Simulation summary

## Me-amd overlayer on the Ru(0001) surface, 1.02 nm² cell, Me-amd: N,N'-dimethylacetamidinate
rev-vdW-DF2 results
remark: a forced packing, past saturation
work function (4.9 per nm²): 3.59 eV
mean Bader charge per adsorbate (4.9 per nm²): -0.44 e
work function (5.9 per nm²): 4.12 eV
mean Bader charge per adsorbate (5.9 per nm²): -0.35 e